First-principles data

monoclinic hafnium(IV) oxide, Sc(Hf)–Lu(Hf) center, charge -1, spin 1/2, about C1 symmetry, nucleus: Hf with 7 O at 2.03 to 2.27 Å, 3.87 Å from the atom with the most spin by PBEsol on HSE06 geometries (remark: this charge is never the stable one; the isotropic part lacks core polarization) => isotropic component of the ¹⁷⁷Hf hyperfine tensor -3.62 MHz, axial part (A∥ − A_iso)/2 of the ¹⁷⁷Hf hyperfine tensor 0.00 MHz